Simulation summary

transition-state theory on rev-vdW-DF2//r²SCAN+rVV10 predicts that bis(ethylcyclopentadienyl)ruthenium adsorbed on a full inhibitor layer of ethanol (bound by EtOH → C2H5O* + ½ H2; 5.7 per nm²), less one molecule per cell, on Ru(0001) (clean surface) (in-plane cell area 1.57 nm², pressure of the gas 10 Pa) (remark: not checked against measurements; with estimated vibrations) has a log10 of the equilibrium fractional coverage of the molecular (non-dissociated) precursor state at 250 °C, ignoring its reactions of -9.4. transition-state theory on optB88-vdW//r²SCAN+rVV10 gives HfCl4 adsorbed on a full inhibitor layer of 2,2,6,6-tetramethyl-3,5-heptanedione (enol) (bound by Hthd → C11H19O2* + ½ H2; 1.3 per nm²) on bare Cu(111) (1.48 nm² cell, gas at 10 Pa) (remark: not checked against measurements; the inhibitors move aside, over an unknown barrier; with estimated vibrations) a log10 of the equilibrium fractional coverage of the molecular (non-dissociated) precursor state at 250 °C, ignoring its reactions of -6.2. transition-state theory on r²SCAN+rVV10 gives SiCl4 adsorbed on NH$_{2}$/NH-terminated amorphous Si$_{3}$N$_{4}$ (4.3 NH$_{2}$/nm², 4.3 NH/nm²) (in-plane cell area 1.16 nm², pressure of the gas 10 Pa) (remark: not checked against measurements; includes a surface proton's move; one patch of a glass that a learned potential made; the slab has a lower form) a log10 of the equilibrium fractional coverage of the molecular (non-dissociated) precursor state at 250 °C, ignoring its reactions of -3.7. transition-state theory on ωB97M-V//r²SCAN+rVV10 predicts that 1,2-ethanedithiol adsorbed on amorphous SiO$_{2}$ film surface with an areal OH density of 4.1/nm² (in-plane cell area 1.45 nm², pressure of the gas 10 Pa) (remark: not checked against measurements; one patch of a glass that a learned potential made; the slab has a lower form) has a log10 of the equilibrium fractional coverage of the molecular (non-dissociated) precursor state at 250 °C, ignoring its reactions of -4.8. transition-state theory on rev-vdW-DF2//r²SCAN+rVV10 predicts that tricarbonyl(trimethylenemethane)ruthenium adsorbed on a full inhibitor layer of aniline (bound by aniline → C6H6N* + ½ H2; 2.0 per nm²) on W(110) (clean surface) (in-plane cell area 1.48 nm², pressure of the gas 10 Pa) (remark: not checked against measurements; the adsorbed molecule has taken so much charge that it has all but reacted; with estimated vibrations) has a log10 of the equilibrium fractional coverage of the molecular (non-dissociated) precursor state at 250 °C, ignoring its reactions of 0.0. transition-state theory on optB88-vdW//r²SCAN+rVV10 predicts that HfCl4 adsorbed on a full inhibitor layer of 3-hexyne (bound by hexyne + H* → C6H11*; 2.5 per nm²), less one molecule per cell, on amorphous HfO2 with 6.7 OH per nm² (1.19 nm² cell, gas at 10 Pa) (remark: not checked against measurements; one patch of a glass that a learned potential made; with estimated vibrations) has a log10 of the equilibrium fractional coverage of the molecular (non-dissociated) precursor state at 250 °C, ignoring its reactions of 0.0. transition-state theory on optB88-vdW//r²SCAN+rVV10 predicts that tetrakis(dimethylamido)molybdenum adsorbed on a full inhibitor layer of bis(dimethylamino)dimethylsilane (bound by SiMe2(NMe2)2 → SiC6H17N2* + ½ H2; 2.0 per nm²) on Mo(110) (clean surface) (in-plane cell area 1.54 nm², pressure of the gas 10 Pa) (remark: not checked against measurements; its electronic state is in doubt; with estimated vibrations) has a log10 of the equilibrium fractional coverage of the molecular (non-dissociated) precursor state at 250 °C, ignoring its reactions of -8.7. transition-state theory on optB88-vdW//r²SCAN+rVV10 gives MoCl5 adsorbed on a full inhibitor layer of acetic acid (bound by AcOH → C2H3O2* + ½ H2; 5.6 per nm²), less one molecule per cell, on bare TiN(100) surface (in-plane cell area 1.78 nm², pressure of the gas 10 Pa) (remark: not checked against measurements; with estimated vibrations) a log10 of the equilibrium fractional coverage of the molecular (non-dissociated) precursor state at 400 °C, ignoring its reactions of 0.0. transition-state theory on r²SCAN+rVV10 predicts that tricarbonyl(trimethylenemethane)ruthenium adsorbed on a full inhibitor layer of ethanol (bound by EtOH + OH* → C2H5O* + H2O; 5.4 per nm²) on amorphous Al$_{2}$O$_{3}$ film surface with an areal OH density of 7.2/nm² (in-plane cell area 1.11 nm², pressure of the gas 10 Pa) (remark: not checked against measurements; one patch of a glass that a learned potential made; the slab has a lower form; with estimated vibrations) has a log10 of the equilibrium fractional coverage of the molecular (non-dissociated) precursor state at 250 °C, ignoring its reactions of -9.0.